Within HSE, the Te–S complex (Te_Si–S_Si) in Si (silicon) (charge +1, spin 1/2, about Cs symmetry, nucleus: Si with 4 Si at 2.35 to 2.37 Å, 5.87 Å from the atom with the most spin, mean of 2 alike) (remark: probably depends on the cell's size; sensitive to the k-mesh) is found to have a net spin on the atom (in its Voronoi cell) of 0.009 electrons, a net s spin on the atom (in its PAW sphere) of 0.002 electrons and a net p spin on the atom (in its PAW sphere) of 0.001 electrons.

An interstitial Fe atom (Fe_i) in GaAs (gallium arsenide) (charge +2, spin 2, about C3v symmetry, nucleus: Ga with 4 As at 2.43 to 2.55 Å, 5.02 Å from the atom with the most spin, mean of 3 alike) was studied in HSE, where its net spin on the atom (in its Voronoi cell) equals 0.018 electrons, its net s spin on the atom (in its PAW sphere) equals 0.001 electrons, its net p spin on the atom (in its PAW sphere) equals 0.013 electrons and its net d spin on the atom (in its PAW sphere) equals 0.003 electrons.